Simulation summary

- L10 NiFe, (110) surface, t_film = 7.0 Å: r²SCAN electron work function 4.64 eV
- tantalum digermanide (#180): PBE (remark: doubtful: it includes the strain energy of another functional's geometry) formation energy per atom -0.21 eV/atom
- metallic silver, film with its surfaces parallel to the (10-10) planes, about 7 Å thick, with indium in place of the outermost silver: PBEsol (remark: doubtful) density of states N(E) averaged over approximately EF ± 0.2 eV 0.297 states/eV per atom
- Mg1 Pb7 S8 (#10): rev-vdW-DF2 formation energy per atom -0.77 eV/atom
- trigermanium tetranitride, film with its surfaces parallel to the (0001) planes, about 8 Å thick, with phosphorus in place of the outermost nitrogen: PBEsol ionization potential 5.77 eV
- ordered Sc0.5Ga0.5N (#166), (10-10) surface, t_film = 3.6 Å: PBEsol γ_surf 1.81 J m-2
- chalcopyrite cadmium tin diarsenide, (110) surface, t_film = 4.3 Å: r²SCAN nearest-neighbor distance averaged over all atoms 2.559 Å, slab thickness between the outermost nuclei 3.126 Å, minimum atomic pair distance r_min 2.539 Å
- chalcopyrite CuInS2 (I-42d), (110) surface, 5.8 Å film: PBE ionization potential 5.00 eV; vs expt.: CuInS2 (I-42d): ionisation energy 5.05 eV